First-principles data

We ran DFT (r2SCAN) on C15 ZrV2 (space group Fd-3m) and found that its density of states within about 0.4 eV of the Fermi level is 1.941 states/eV per atom, its elastic constant C11 is 144.4 GPa, its elastic constant C12 is 142.1 GPa and its elastic constant C44 is -8.64 GPa.